Computed values

## Ge4P4Ru in P1, -1.5% strain applied along the [100] axis
MS2 results
mean electron effective mass: 0.26 m_e